First-principles data

compound  symmetry  system  method  remark  result
rock salt magnesia  -  N–Li complex (N_O–Li_Mg), most stable configuration of each charge state  DD-r2SCAN  not checked against measurements  transition level ε(3+/0) measured from the VBM 2.09 eV; pressure coefficient of ε(+3/0) − EV -24 meV/GPa; pressure coefficient of EC − ε(+3/0) 89 meV/GPa
clean (100) facet of ZrN  -  ordered monolayer of the thiol C6H6S (R-SH → RS* + ½ H2, R = phenyl), 3.82 molecules per square nanometre, with 2 in the computational cell  BEEF-vdW on rev-vdW-DF2 geometries  this kind of calculation missed its lab check; such changes were mostly too negative  ΔΦ 1.05 eV
bare Co(0001)  -  surface Co atom (bonded to 9 Co, and to I of the adsorbate; level with the adsorbate-free surface's top heavy atom; one of 10 alike) beside reacted SiI4 (split into Si (on Co) and 4 × I (on Co)), coverage 1.19 per nm²  RPBE ΔSCF on r2SCAN+rVV10 geometries  its lab check passed, but had no case like this; its calibration, in a metal, may not carry over; other products may be lower; about the mean of a spin-split line  Co 2p3/2 binding energy (referenced to the Fermi level, calibrated to one measured line) 778.11 eV
bare (110) face of InAs  -  Si atom (in C3H9Si; bonded to 3 C, and to As of the surface) of the adsorbed product of the step SiMe3(NMe2) → SiMe3* + NMe2*, adsorption density 0.64 nm⁻²  PBEsol ΔSCF on r2SCAN+rVV10 geometries  its lab check passed, but had no case like this; the product may have lower forms  Si 2p3/2 binding energy (referenced to the vacuum level of the adsorbate-free surface, calibrated to one measured line) 104.92 eV
sphalerite zinc(II) selenide  -  As substitutional on Se (As_Se), spin state with total moment 1 μB for defect charge 0 and 0 μB for defect charge -1  HSE06 + one-dimensional multiphonon theory  the carrier changes its orbital on the way; from an extrapolated curve; near or past the s-wave limit, so it only shows fast capture; such values missed their lab check badly, and real capture can be far faster  direct MPE hole capture cross section at room temperature (initial charge -1) 8.8e-14 cm²; direct MPE hole capture cross section at 150 K (initial charge -1) 5.9e-14 cm²; direct MPE hole capture cross section at 450 K (initial charge -1) 1e-13 cm²; direct multiphonon hole capture coefficient at room temperature for the defect in charge state -1 1.1e-06 cm³/s; local Arrhenius activation energy of the cross-section for capturing a hole at charge -1, near 300 K 0.01 eV
ZnSnO3 in non-crystalline form  -  reaction Zn-O + H2 → Zn-H + H-O of one molecule with one Zn-O bond, at one 2 Å bond of the attacked ZnO4 unit, selected for low transition-state energy, the leaving O bound to 1 Zn and 2 Sn at 102° and 117° from the bond  PBE0-D3(BJ) on r2SCAN+rVV10 geometries  not checked against measurements; a learned potential made the glass; other bonds change too; the search is unsure in glasses with a metal  reactant complex energy with respect to the isolated molecule and the empty glass 0.48 eV
α-gallium(III) nitride  -  N–Sc complex (N_i–Sc_Ga), charge +2, spin 1/2, about Cs symmetry, nucleus: Ga with 4 N at 1.91 to 2.01 Å, 4.54 Å from the atom with the most spin, mean of 2 alike  PBEsol on HSE06 geometries  -  Voronoi spin population of the atom 0.003 electrons
ferroelectric orthorhombic hafnia  -  N–C complex (N_O–C_O), most stable configuration of each charge state  HSE06  the supercell may bias an open shell's anisotropy; not checked against measurements  strain derivative of the formation energy in charge state 0 under tensile biaxial strain in the (001) plane -322 meV/%; strain coefficient of the formation energy for uniaxial stress along [100], tension positive, charge state q = 0 -129 meV/%
tetragonal SrTiO3  I4/mcm  Mo on Ti's site, charge 0, spin 1, about C4h symmetry, nucleus: Ti with 6 O at 1.93 to 2.00 Å, 3.93 Å from the atom with the most spin, mean of 4 alike  r2SCAN on HSE06 geometries  some of the distortion may be the host's own  Voronoi spin population of the atom 0.046 electrons
α-quartz SiO2(10-10) with 7.6 vicinal silanols per nm²  -  surface O atom (bonded to Si, and to In of the adsorbate; accepting an H bond from O; 0.3 Å below the adsorbate-free surface's top heavy atom) beside the adsorbed product of the step O-H* + InMe3 → O-InMe2* + CH4, coverage 0.76 per nm²  r2SCAN on r2SCAN+rVV10 geometries  the product may have lower forms  atoms-in-molecules (AIM) charge on O in the ground state -1.51 e; Bader charge on core-ionised O, counting the hole's positive charge -0.86 e
diamond cubic Si  Fd-3m  S on Si's site next to interstitial H, charge 0, spin 1/2, about C3v symmetry, nucleus: Si with 4 Si at 2.36 to 2.37 Å, 5.91 Å from the atom with the most spin, mean of 6 alike  PBEsol on HSE06 geometries  the cell is far too small for this state  Voronoi spin population of the atom 0.009 electrons
α-aluminum oxide  R-3c, #167  H–Y complex (H_i–Y_Al), charge 0, spin 1/2, about C1 symmetry, nucleus: O with 4 Al at 1.85 to 1.98 Å and 1 H at 2.06 Å, 2.06 Å from the atom with the most spin  r2SCAN on HSE06 geometries  this charge is never the stable one  CQ(¹⁷O) 2.17 MHz; Voronoi spin population of the atom 0.050 electrons
HCOOH* dissociating to HCO* + OH* on Ru(0001) carrying 1.3 preadsorbed (Cp) per square nanometre  -  A = 1.59 nm²  r2SCAN+rVV10//rev-vdW-DF2  the same calculation in rev-vdW-DF2 missed its lab check on clean surfaces' barriers  forward barrier Ea,fwd, referenced to the adsorbed reactant 0.18 eV
4H-SiC  P63mc  vanadium (V, which isn't a vacancy) on Si's site next to a vacancy of C, in its lowest form at each charge  HSE06  not checked against measurements  formation energy change ΔE_form at the VBM for defect charge -1 and a +1.5% hydrostatic change in cell volume 24 meV; change in defect formation energy at -2% biaxial strain in the (001) plane for charge state -1, with the Fermi level at the VBM 174 meV; change in defect formation energy at +2% biaxial strain in the (001) plane for charge state -1, with the Fermi level at the VBM -446 meV; ΔE_form (-1% strain, uniaxial stress ∥ [100], q = -1, EF at VBM, most stable orientation) -20 meV; ΔE_form (+1% strain, uniaxial stress ∥ [100], q = -1, EF at VBM, most stable orientation) -109 meV
gaseous BH2(tBu)  -  name: (tert-butyl)borane  binary-encounter-Bethe (BEB) theory on G0W0 levels//ωB97X-D3(BJ)  not checked against measurements  total EI cross section (12 eV) 0.181 Å²; total EI cross section (15 eV) 1.53 Å²; total EI cross section (20 eV) 4.97 Å²; total EI cross section (30 eV) 9.96 Å²; total EI cross section (50 eV) 13.8 Å²; total EI cross section (70 eV) 14.5 Å²
monoclinic ZrO2  P21/c  Tc on Zr's site, net spin 2 μB at charge -1 and 1 μB at charge -2  HSE06  the spin is unsure; such barriers missed their lab check, and real ones can be far lower  classical barrier for electron capture at charge state -1 (configuration-coordinate diagram) 0.02 eV; activation barrier for capture of an electron at charge -1, Marcus model 0.02 eV
rhodium silicide (RhSi)  Pnma, #62  C interstitial (C_i), another low-energy site, C coordinated by 3 Si and 2 Rh, 1.43 Å from the closest ideal Rh lattice site  r2SCAN  -  ħω_min of the three C normal modes (frozen host) 61 meV; C LVM energy (middle of 3 modes, fixed host) 87 meV; vibrational quantum hν of C in a rigid host (stiffest of three modes) 96 meV
the product complex of the gas-phase ligand exchange Rh(C2H4)2(acac) + SiH2Cl2 → Rh(C2H4)2Cl + SiH2ClOC(CH3)(CHC(CH3)(O))  -  singlet; acac: acetylacetonate  r2SCAN-D4//ωB97X-D3(BJ)  not checked against measurements  enthalpy relative to the separated reactants at 298 K -28.8 kJ mol⁻¹
gaseous SePhCl  -  name: chloro(phenyl)selenium  G0W0@ωB97X-D3(BJ)//ωB97X-D3(BJ)  -  BE of occupied level 1 (levels counted from the highest, degeneracies grouped) 8.8 eV; BE of occupied level 2 (levels counted from the highest, degeneracies grouped) 9.7 eV; BE of occupied level 3 (levels counted from the highest, degeneracies grouped) 10.9 eV; BE of occupied level 4 (levels counted from the highest, degeneracies grouped) 12.1 eV; BE of occupied level 5 (levels counted from the highest, degeneracies grouped) 12.5 eV; BE of occupied level 6 (levels counted from the highest, degeneracies grouped) 12.8 eV
amorphous phase of In-Ga-Zn-O with 2:3:1 cation stoichiometry  -  O atom (bonded to 1 In and 2 Ga; 2.69 Å from the defect) at interstitial H (charge -1; as H on metal; nearest metals In at 1.9 Å, In at 1.9 Å, In at 2.8 Å, Ga at 3.0 Å and Ga at 3.1 Å)  r2SCAN  such values missed their lab check; a learned potential made the glass; usually not the lowest form at this charge; includes a lasting rearrangement of the glass; the sign means little, as η is near 1  oxygen-17 quadrupolar coupling C_Q 4.58 MHz; ηQ 0.98
polar orthorhombic (Pca21) ZrO2 with N on 1.56% of the anion sites and H on 1.56% of the anion sites  -  stress-free, Zr32O62NH cell, uniform polarization reversal through the tetragonal structure  r2SCAN+rVV10  -  saddle-point volume per cation site 33.94 Å3; calculated VBM–CBM gap (at the transition state) 4.19 eV
W(NH2)Cl4 + NH3 → W(NH2)2Cl3 + HCl (gas-phase protonolysis)  -  -  ωB97X-D3(BJ)  -  entropy of activation at 298 K with respect to the free reactants (doublet channel, 1 bar standard state) -153.8 J/(mol K); ZPE contribution to ΔH‡ relative to the separated reactants on the doublet surface -2.4 kJ mol⁻¹
aqueous cleavage of the Si-O bond of Si(OH)2-O in the ring Si(OH)2O(SiH2O)3 (a cluster model of SiO2) by HF with H3PO4  -  3 additional explicit water molecules, 1 M preassociated etchant, associative pathway  ωB97M-V/SMD//B3LYP-D4  this method missed its lab check  Gibbs free energy of the reactant complex relative to the separated reactants at 25 °C 24.0 kJ mol⁻¹; Gibbs free energy of the first transition state (Si-F bond formation and H transfer) relative to the separated reactants at 25 °C 56.3 kJ mol⁻¹; ΔG of the adduct intermediate with respect to the separate reactants at 25 °C 45.2 kJ mol⁻¹; G(product complex) − G(separated reactants) at 25 °C 14.8 kJ mol⁻¹
the aqueous cleavage of the Si-N bond of Si(NH2)3-NH2 (a cluster model of silicon nitride) by H3PO4  -  4 further explicit waters, etchant at 1 mol/L, a second alternative to the lowest path found, associative path  ωB97M-V/SMD//B3LYP-D4  this method missed its lab check; ωB97M-V's Si-N barriers are far below those from measured etch rates  activation free energy at 25 °C (largest rise from the reactants or any earlier minimum) 49.6 kJ mol⁻¹
subsurface interstitial O under the Al-terminated RuAl(100) surface  -  the most weakly bound atom of an adsorbed layer of 9.8 O atoms/nm² (7 per cell), with the others left on the surface, most stable site up to 2.15 Å deep  r2SCAN+rVV10 on rescaled rev-vdW-DF2 geometries  the same calculation in rev-vdW-DF2 missed its lab check on pure metals; the layer reconstructs the surface, and other reconstructions may be lower; metastable, as a structure with a displaced host atom lies lower  ΔE relative to on-surface O 1.06 eV
niobium trialuminide (NbAl3)  I4/mmm, #139  D0₂₂-type, [1-10] shear on (110), only the resolved shear stress nonzero  r2SCAN  past the first instability in r2SCAN  stored elastic energy under 19.2% shear deformation 139.3 meV/atom; stored elastic energy under 20.2% shear deformation 151.1 meV/atom; stored elastic energy under 21% shear deformation 161.6 meV/atom; stored elastic energy under 21.9% shear deformation 172.8 meV/atom; stored elastic energy under 22.8% shear deformation 183.4 meV/atom; stored elastic energy under 24.5% shear deformation 203.4 meV/atom
β-gallium(III) oxide  -  Zr–Ca complex (Zr_Ga–Ca_Ga), charge +1, spin 1/2, on the Ga site with 6 O at a mean 2.00 Å and the Ga site with 6 O at a mean 2.00 Å, about C1 symmetry, nucleus: O with 2 Ga at 1.91 to 2.07 Å and 1 Ca at 2.29 Å, with the most spin  r2SCAN on HSE06 geometries  in a test radical the isotropic part was over 25% off the all-electron value  isotropic hyperfine parameter a for ¹⁷O -90.7 MHz; anisotropic ¹⁷O hyperfine coupling constant b (A∥ = a + 2b) -107 MHz
Co(CH2CHCH2)(CO)3* → Co(CH2CHCH2)(CO)2* + CO* on Si-terminated CoSi2(111) with 5.4 CH3 nm⁻² preadsorbed  -  A = 1.49 nm²  r2SCAN+rVV10//rev-vdW-DF2  the same calculation in rev-vdW-DF2 missed its lab check on clean surfaces' barriers; the surface itself rearranges; only an estimate, as no saddle converged  forward barrier Ea,fwd, referenced to the adsorbed reactant 1.04 eV
initially bare W(110), then modified (added Cl: 7.1 per nm²)  -  recoil ejection of WCl2 from the surface, kick along the outward normal to the group WCl2 as a whole with ligands that it shared with its neighbours, which has 10 W-W and 4 Cl-W bonds to the surface and whose W lies 1.93 Å below the highest atom, 0.85 nm² cell at 0 K  r2SCAN  -  mean d_W-W to the surface prior to the kick 2.91 Å; pre-kick mean Cl-W bond length to the surface 2.52 Å; average intra-group W-Cl bond length before the kick 2.67 Å; net Bader charge on the group before the kick -0.93 e; net Bader charge of the kicked tungsten atom prior to recoil 0.23 e; pre-recoil average Bader net charge of the tungsten atoms bonded to it 0.16 e
Ga-Zn-O in the amorphous phase (Ga:Zn at. ratio 1:2)  -  24 Ga atoms, no defects, quench #5  r2SCAN  such values missed their lab check; a learned potential made the glass  mean absolute ⁷¹Ga quadrupolar coupling constant C_Q over all sites 16.0 MHz; magnitude of the ⁷¹Ga quadrupole coupling constant C_Q averaged over the 18 atoms with 4 O nearest neighbors 15.5 MHz; magnitude of the ⁷¹Ga quadrupole coupling constant C_Q averaged over the 5 atoms with 5 O nearest neighbors 17.6 MHz
amorphous phase of In-Ga-Zn-O with 4:1:1 cation stoichiometry  -  O atom (bonded to 3 In at 2.03 to 2.13 Å) (the higher in coupling of 2 such), no defects, quench #7  HSE06 on r2SCAN geometries  such values missed their lab check; a learned potential made the glass  oxygen-17 quadrupolar coupling C_Q 6.17 MHz
bare (110) face of GaAs  -  surface Ga atom (bonded to 3 As, and to O of the adsorbate; 0.5 Å below the adsorbate-free surface's top heavy atom) beside intact adsorbed H2O2, adsorption density 0.74 nm⁻²  HSE06 ΔSCF on r2SCAN+rVV10 geometries  its lab check passed, but had no case like this; at best metastable, as a reacted form is lower  Ga 2p3/2 binding energy shift relative to the substrate peak 0.22 eV